At the r²SCAN level, FeGa2Al6 (P4/nbm) shows a spin polarization P of the electric current (P < 0 for minority spin) of 0.00 %, a lowest intraband plasma frequency over all polarization directions of 2.31 eV, a largest principal plasma frequency of 3.86 eV, a ρ$_{0λ}$ of 21.3 10⁻¹⁶ Ω m², a ρλ figure of merit along the optimum axis of 17.5 10⁻¹⁶ Ω m² and a resistivity scaling figure of merit ρ$_0$ × λ (worst axis) of 38.6 10⁻¹⁶ Ω m².
At the HSE06 level, NaSbBr$_4$ (P2/c) shows a calculated minimum vertical gap between the valence and conduction bands of 3.30 eV and a calculated band-gap energy (incl. SOC) of 3.01 eV.
According to r2SCAN+rVV10, monoclinic WO3 (P21/c) has a rigidity modulus of 38 GPa and a modulus of elasticity of 90 GPa.
At the r2SCAN+rVV10 level, L12 La3In (Pm-3m) shows an E$_{form}$ of -0.39 eV atom⁻¹.
According to r²SCAN, CdAl4Sb4Te (R3m) has a rigidity modulus of 28 GPa and a modulus of elasticity of 71 GPa.
According to DD-r2SCANH with spin-orbit coupling, CuMgVO$_4$ (Cmcm) has a calculated energy gap of 2.92 eV.
According to r2SCAN+rVV10, Sr$_{11}$Sb$_{10}$ (Immm) has an E$_{form}$ of -1.20 eV atom⁻¹.
According to r²SCAN, Th2MgGe2 (P4/mbm) has a calculated energy gap of 0.00 eV.